DFT results

crystal	symmetry	case	functional	result
Bi2 Mn6 Ni1	P-62m	-2% (10-10) biaxial strain	GGA-PBEsol	atomic volume 15.9 Å^3/atom
As1 Ca2 Sb1 Zn1	Cmc21	-	PET-OMAD-S (machine-learned potential)	lowest zone-center optical phonon frequency (negative if imaginary) 60.18 cm-1
C3 Nb2 Ru2	C2/m	+2% biaxial (010) strain at constant perpendicular cell length	GGA-PBEsol	density of electronic states g(E) within roughly 0.2 eV on either side of the Fermi level 0.399 states/eV per atom; energy relative to the unstrained structure 13.68 meV per atom; direction-averaged in-plane stress σip (positive for tension) 9.387 GPa
In3 Os1	P42/mnm	-	BEEF-vdW	CBM effective mass 0.62 m_e